Calculated properties

Task: estimate the PET-MAD-S 1.6 (machine-learned potential) result for K2Sr2STe2 (space group Immm).
Answer: formation energy per atom -1.68 eV per atom

Task: estimate the PET-OMAD-S (machine-learned potential) result for Ba3Mg4La (space group P4/mmm).
Answer: formation energy per atom -0.05 eV per atom

Task: estimate the DFT (PBEsol) result for La3NiIr2Zn3 (space group P-62m).
Answer: formation energy per atom -0.52 eV per atom

Q: What does r2SCAN meta-GGA give for La₂Pd₃PtAgGa₃ (space group Cm, #8) (remark: doubtful: it includes the strain energy of another functional's geometry)?
A: The formation energy per atom is -0.81 eV per atom.

Task: estimate the HSE06+D3(BJ) result for a 2D sheet of Ga₃SeS₂ (space group Cm, #8) (1 layer) (remark: doubtful: it includes the strain energy of another functional's geometry).
Answer: formation energy per atom -0.70 eV per atom

Q: What does HSE06 hybrid DFT give for Nb₆ON₅ (space group I4/mmm, #139) (remark: doubtful: it includes the strain energy of another functional's geometry)?
A: The formation energy per atom is -0.94 eV per atom.

Task: estimate the DFT (PBEsol) result for HfZrTi₂Fe₄Ir₄Ga₄ (space group I-42m, #121).
Answer: formation energy per atom -0.61 eV per atom

Task: estimate the r2SCAN meta-GGA result for Ta₂W₃C₅ (space group P-6m2, #187).
Answer: formation energy per atom -0.25 eV per atom

Task: estimate the r2SCAN meta-GGA result for MnIr₂Al₄ (space group R-3m, #166).
Answer: formation energy per atom -0.85 eV per atom

Task: estimate the HSE06 hybrid DFT result for CoPd₄Al₅ (space group P4/mmm, #123) (remark: doubtful: it includes the strain energy of another functional's geometry).
Answer: formation energy per atom -0.94 eV per atom

Task: estimate the PET-OMAD-S (machine-learned potential) result for Hf₃Ti₅C₂N₄ (space group P1, #1).
Answer: formation energy per atom -1.42 eV per atom

Q: What does DFT-LDA give for Ba2SO5 (space group C2)?
A: The formation energy per atom is -2.03 eV per atom.

Task: estimate the HSE06 hybrid DFT result for MoCu (space group P4/mmm) (remark: doubtful: it includes the strain energy of another functional's geometry).
Answer: formation energy per atom 0.36 eV per atom

Q: What does DFT-LDA give for CdGaNO (space group Pca2₁, #29) (remark: doubtful: it includes the strain energy of another functional's geometry)?
A: The formation energy per atom is -0.96 eV per atom.

Q: What does r2SCAN meta-GGA give for Al₈PAs₃Sb₄ (space group R3m, #160)?
A: The formation energy per atom is -0.40 eV per atom.

Q: What does MS0 give for TiNbCAs (space group P-3m1, #164) (remark: doubtful: it includes the strain energy of another functional's geometry)?
A: The formation energy per atom is -0.83 eV per atom.

Task: estimate the HSE06+D3(BJ) result for a 2D sheet of ScTe₃ (space group Cmcm, #63) (1 layer) (remark: doubtful: it includes the strain energy of another functional's geometry).
Answer: formation energy per atom -0.77 eV per atom

Q: What does r²SCAN+D3(BJ)-ATM give for SrPt₂Ge (space group P6₃/mmc, #194)?
A: The formation energy per atom is -0.77 eV per atom.

Q: What does r2SCAN meta-GGA give for CsAuH₃ (space group I4/mmm, #139)?
A: The formation energy per atom is -0.26 eV per atom.

Task: estimate the r2SCAN meta-GGA result for Sc₃CuO₆ (space group P-1, #2).
Answer: formation energy per atom -3.04 eV per atom

Task: estimate the DFT (PBEsol) result for Ba₄SbBiO (space group I4mm, #107).
Answer: formation energy per atom -1.54 eV per atom

Q: What does DFT (PBEsol) give for Cr₃Ni₃C₂N₂ (space group Cm, #8)?
A: The formation energy per atom is -0.07 eV per atom.

Q: What does vdW-DF2 give for ZnSnAsSb (space group I2₁2₁2₁, #24)?
A: The formation energy per atom is -0.13 eV per atom.

Q: What does PET-OMAD-S+D3(BJ) (machine-learned potential) give for Mg₄Ga₂BiSbN₈ (space group Pm, #6)?
A: The formation energy per atom is -0.42 eV per atom.

Task: estimate the PET-OMat-S (machine-learned potential) result for a 2D sheet of Sn₃Ge₂Se₁₀ (space group C2/m, #12) (1 layer) (remark: doubtful: it includes the strain energy of another functional's geometry).
Answer: formation energy per atom -0.24 eV per atom

Q: What does r2SCAN meta-GGA give for SrGaTaO₅ (space group C2/c, #15)?
A: The formation energy per atom is -2.97 eV per atom.

Q: What does optPBE-vdW give for WMo2S3Te3 (space group Cm) (remark: doubtful: it includes the strain energy of another functional's geometry)?
A: The formation energy per atom is -0.51 eV per atom.

Task: estimate the r2SCAN meta-GGA result for MgZnTe₂ (space group I-42d, #122).
Answer: formation energy per atom -0.80 eV per atom

Q: What does r2SCAN meta-GGA give for Mg2Ir2LiZn3 (space group C222)?
A: The formation energy per atom is -0.32 eV per atom.

Q: What does HSE06 hybrid DFT give for PdPb₂ (space group I4/mcm, #140)?
A: The formation energy per atom is -0.31 eV per atom.

Q: What does SCAN give for H₄MnS₂Cl₂ (space group C2/m, #12) (remark: doubtful: it includes the strain energy of another functional's geometry)?
A: The formation energy per atom is -0.61 eV per atom.

Q: What does DFT (PBEsol) give for Ba2CaSeO6 (space group Fm-3m)?
A: The formation energy per atom is -2.28 eV per atom.